Calculated properties

* Mg3Cd3S2Se4 (space group P3m1): r2SCAN effective mass of electrons 0.19 m0
* SnNi (space group P63/mmc), uniaxially strained by +1.5% along [0001]: WC theoretical band gap 0.00 eV
* K3H2F (space group P-3m1): PET-MAD-S 1.6 (machine-learned potential) bulk modulus K 19 GPa
* PdPt3 (space group I4/mmm), under biaxial strain of +1.5% in the (001) plane: EAM (force field) minimum optical phonon frequency ω_min at the Γ point (imaginary modes negative) 102.4 cm⁻¹